According to r2SCAN+rVV10, a free-standing (010) film of 8 cation layers cut from non-polar orthorhombic (Pbcn) Hf0.5Zr0.5O2 (indexed on a 4.9 × 5.7 × 5.2 Å cell, Hf and Zr in alternate planes, bare) (remark: this method missed its lab check) has a cation interlayer relaxation Δd_7,8 vs. bulk (counted from the higher-E_vac surface) of -2.6 %.